Computed values

r²SCAN+rVV10//rev-vdW-DF2 run on solid Fe(C5H4SiMe3)2 (C5H4SiMe3 has SMILES C[Si](C)(C)c1cc[cH-]c1), P21/c molecular crystal with 2 formula units in the primitive unit cell (remark: the same calculation in rev-vdW-DF2 missed its lab check on differences between like compounds) finished: sublimation enthalpy at 298 K = 113.6 kJ/mol
HSE06 on r²SCAN geometries run on SiC in P6_3mc, no. 186, Mg dopant on the Si sublattice at the C core of the 90° Shockley partial on the basal plane, 4H polytype, Burgers vector 1/3⟨1-100⟩, line along ⟨11-20⟩, glide plane (0001), core structure: glide set, with the single-period reconstruction, one defect per 12.3 Å of line (remark: not checked against measurements) finished: most stable charge state (at the core, Fermi level at mid-gap) = -1 e, most stable charge state (in the bulk, Fermi level at mid-gap) = -2 e, transition level above the bulk valence band (0/-1, at the core) = 1.37 eV, transition level above the bulk valence band (-1/-2, at the core) = 1.61 eV, transition level above the bulk valence band (+1/0, in the bulk) = 0.32 eV, transition level above the bulk valence band (0/-1, in the bulk) = 0.68 eV
DD-r²SCAN run on ZnO, nearest-neighbor Va_Zn–N_O pair, total magnetic moment 0 μB for q = +3 and 1 μB for q = +2, metastable configuration at q = +2 (remark: it has rearranged away from the named sites; the same atoms are lower as another defect; one charge is never the lowest (negative U); such barriers missed their lab check, and real ones can be far lower) finished: classical capture barrier from the configuration-coordinate curves (hole capture at charge +2) = 0.01 eV
HSE06 hybrid DFT run on an N vacancy with added 2 H near the interface of Al2O3 on Al0.25Ga0.75N(0001), 1.5 Å into the Al0.25Ga0.75N from interface 1, the Ga face, (0001), of Al0.25Ga0.75N against Al2O3 (remark: one site in one model) finished: net spin moment (charge state 0) = 1 μB, largest Hirshfeld spin of one atom, on Ga (charge state 0) = 0.28 μB
HISS run on H interstitial near the amorphous La2O3/amorphous SiO2 interface, depth of 1.8 Å in amorphous La2O3 from interface 2, 1 O neighbor(s) in charge state +1, 3 La neighbor(s) in charge state -1 (remark: one site in one model; includes a wider rearrangement of the stack; the H stays a proton, with its electrons on the stack's own atoms; not converged with the cell's size; the same calculation in HSE06 missed its lab check) finished: effective correlation energy U (charge 0) = -2.25 eV
RPBE//r²SCAN+rVV10 run on GaAs(110) with OH on every surface Ga and H on every surface As, one per atom, reaction O-H* + AlMe3 → O-AlMe2* + CH4 (first ligand exchange), in-plane supercell area 1.35 nm² (remark: not checked against measurements) finished: adsorption energy before reaction (negative if bound) = -0.46 eV, reaction energy (from the separated reactants to the separated products) = -1.86 eV, reaction energy (from the separated reactants to the adsorbed products, before desorption) = -1.79 eV, desorption energy of the gaseous product = -0.07 eV
r2SCAN meta-GGA run on amorphous In-Ga-Zn-O (In:Ga:Zn = 2:3:1), Zn atom (bonded to 4 O; 3.55 Å from the defect) at an O vacancy holding one H (charge +1; as H on metal; the missing O was bonded to 1 In and 2 Ga; nearest metals Ga at 1.6 Å, In at 2.5 Å, Ga at 2.8 Å, Ga at 2.8 Å and In at 3.2 Å) (remark: such values missed their lab check; a learned potential made the glass; includes a lasting rearrangement of the glass) finished: quadrupole coupling C_Q of ⁶⁷Zn = 35.6 MHz, field-gradient asymmetry η = 0.52
r²SCAN ΔSCF on r²SCAN+rVV10 geometries run on bare C54-TiSi2(001), Si atom (bonded to 3 H and Cl, and to Ti of the surface) of intact adsorbed SiH3Cl, coverage 0.64 per nm² (remark: its lab check passed, but had no case like this; the thin slab distorts; the surface is metastable, as it has a lower form; at best metastable, as a reacted form is lower) finished: core-level Si 2p3/2 binding energy (from the Fermi level, calibrated to one measured line) = 100.45 eV, core-level Si 2p3/2 binding-energy shift (relative to the substrate's own line) = 1.47 eV, initial-state part of the Si 2p3/2 shift (relative to the substrate's own line) = 0.91 eV, final-state (screening) part of the Si 2p3/2 shift (relative to the substrate's own line) = 0.56 eV